First-principles data

DFT (PBE) gives monoclinic WTi$_2$SnS$_8$ (C2/m) a distance from titanium to the closest atom in its first coordination shell of 2.428 Å and a longest Ti–X distance (X = first-shell neighbor) of 2.458 Å.

DFT (PBE) predicts that Ti2Ni2GeSi3 (Pm) has a distance from titanium to the closest atom in its first coordination shell of 2.582 Å and a longest Ti–X distance (X = first-shell neighbor) of 3.058 Å.

DFT (PBEsol) predicts that macedonite (PbTiO$_3$) (+4.5% uniaxial deformation along [110], cell otherwise fixed) (remark: doubtful) has a distance from titanium to the closest atom in its first coordination shell of 1.761 Å.

DFT (PBEsol) gives TiTaAl6 (C2/m) a distance from titanium to the closest atom in its first coordination shell of 2.682 Å and a longest Ti–X distance (X = first-shell neighbor) of 2.875 Å.

DFT (PBEsol) predicts that monoclinic ZrTi$_2$PdSi$_4$ (Pm) has a distance from titanium to the closest atom in its first coordination shell of 2.516 Å and a longest Ti–X distance (X = first-shell neighbor) of 2.808 Å.

r2SCAN meta-GGA gives monoclinic Ti$_2$CuAl$_3$ (Cm) a distance from titanium to the closest atom in its first coordination shell of 2.691 Å and a longest Ti–X distance (X = first-shell neighbor) of 2.965 Å.

DFT (PBEsol) predicts that monoclinic LiTiV$_2$O$_6$ (Cm) has a distance from titanium to the closest atom in its first coordination shell of 1.878 Å and a longest Ti–X distance (X = first-shell neighbor) of 2.046 Å.

DFT (PBEsol) gives TiPtSi2 (Pm) a distance from titanium to the closest atom in its first coordination shell of 2.520 Å and a longest Ti–X distance (X = first-shell neighbor) of 3.028 Å.

DFT (PBEsol) gives monoclinic ZrTi$_3$Si$_4$ (Pm) a distance from titanium to the closest atom in its first coordination shell of 2.548 Å and a longest Ti–X distance (X = first-shell neighbor) of 2.832 Å.

DFT (PBE) gives Ti4TaGa4Al (C2/m) a distance from titanium to the closest atom in its first coordination shell of 2.793 Å and a longest Ti–X distance (X = first-shell neighbor) of 2.860 Å.

DFT (PBE) gives monoclinic HfTiO$_4$ (P2$_1$/c) a distance from titanium to the closest atom in its first coordination shell of 1.957 Å and a longest Ti–X distance (X = first-shell neighbor) of 2.037 Å.

r2SCAN meta-GGA gives monoclinic Ti$_2$PtPdSi$_4$ (Pm) a distance from titanium to the closest atom in its first coordination shell of 2.430 Å and a longest Ti–X distance (X = first-shell neighbor) of 2.869 Å.

r2SCAN meta-GGA gives Ti2ZrMoC4 (C2/m) a distance from titanium to the closest atom in its first coordination shell of 2.148 Å and a longest Ti–X distance (X = first-shell neighbor) of 2.236 Å.

r2SCAN meta-GGA predicts that HfTi3Si4 (P21/m) has a distance from titanium to the closest atom in its first coordination shell of 2.564 Å and a longest Ti–X distance (X = first-shell neighbor) of 2.837 Å.

DFT (PBEsol) predicts that monoclinic Ti$_7$IrSi$_8$ (Pm) has a distance from titanium to the closest atom in its first coordination shell of 2.501 Å and a longest Ti–X distance (X = first-shell neighbor) of 2.730 Å.

r2SCAN meta-GGA predicts that monoclinic Hf$_2$TiMoC$_4$ (C2/m) has a distance from titanium to the closest atom in its first coordination shell of 2.205 Å and a longest Ti–X distance (X = first-shell neighbor) of 2.207 Å.

DFT (PBEsol) gives monoclinic Ti$_3$Nb$_2$Cr$_3$N$_8$ (Pm) a distance from titanium to the closest atom in its first coordination shell of 2.064 Å and a longest Ti–X distance (X = first-shell neighbor) of 2.158 Å.